Simulation summary

Br2CaO6 [No. 15]
functional: r²SCAN
average distance from the Ca site to its 10 nearest neighbors: 2.642 angstrom

CaGaP2O8 [C2/m]
functional: r²SCAN
average distance from the Ca site to its 10 nearest neighbors: 2.698 angstrom